Computed values

Q: What does optPBE-vdW give for Ga substituting for Hf in 1T-HfTe2 in P-3m1 (1 in 9)?
A: The substitution energy is 2.6 eV.

Q: What does HSE give for W substituting for Zr in Y3Zr2N4 in P-3m1 (1 in 8)?
A: The substitution energy is 4.0 eV.

Q: What does r²SCAN give for Nb_{Zn} in zincblende zinc telluride (substitution level 1/16)?
A: The substitution energy is 2.6 eV.

Q: What does r2SCAN+rVV10 give for Sc_{Bi} in trirutile-type Bi2MgO6 (substitution level 1/8) (remark: doubtful)?
A: The substitution energy is -3.4 eV.

Task: estimate the GGA-PBEsol result for Sr_{La} (18-fold site) in CoGe4La2Pd3 in P4mm (substitution level 1/8).
Answer: substitution energy 1.0 eV

Q: What does GGA-PBEsol give for vanadium incorporated on the Ti sublattice (next to 3 C) in CGa2NTi4 in P-3m1 (substitution level 1/16)?
A: The substitution energy is 0.4 eV.

Task: estimate the HSE result for Si substituting for Mo in MoAl5 in C2/c (1 in 6).
Answer: substitution energy 3.8 eV

Task: estimate the HSE result for Tl substituting for Al in Pt4Pd3Al in C2/m (1 in 4) (remark: doubtful: it includes the strain energy of another functional's geometry).
Answer: substitution energy 2.8 eV

Q: What does r2SCAN+SOC give for S_{Sb} in Ga4Sb2SeSn in I-42m (substitution level 1/8) (remark: doubtful: it includes the strain energy of another functional's geometry)?
A: The substitution energy is 0.0 eV.

Q: What does r2SCAN+rVV10 give for Mg_{In} (site 4 of 6) in As4In6PSb in P3m1 (substitution level 1/18)?
A: The substitution energy is -0.1 eV.

Task: estimate the PET-OMat-S (machine-learned potential) result for Ba_{La} in Ge2Ir2LaMg in P-3m1 (substitution level 1/6).
Answer: substitution energy 1.3 eV

Q: What does HSE give for Si_{P} (site 1 of 2) in sodium yttrium diphosphate (NaYP2O7) in P21 (substitution level 1/8)?
A: The substitution energy is 1.9 eV.